Simulation summary

Within r2SCAN ΔSCF on r2SCAN+rVV10 geometries, an N atom (in a molecule with no bond to the surface; bonded to 2 C and Si) of intact adsorbed SiH3(NiPr2) on bare Rh(111) (coverage 1.01 per nm²) (remark: not checked against measurements; at best metastable, as a reacted form is lower) is found to have an initial-state part of the N 1s shift (relative to N bonded to 2 C and Si in gaseous SiH3(NiPr2), after adding the adsorbate-free surface's work function) of 0.93 eV.

CuI adsorbate on Al/Cu-terminated η2-CuAl(001) slab (axes b < c < a) was studied in RPBE//rev-vdW-DF2 (remark: the same calculation in rev-vdW-DF2 missed its lab check), where its Ead (negative = bound) equals -2.58 eV and its formation energy with Cu(s), HI(g) and H₂(g) as reference states equals -1.40 eV.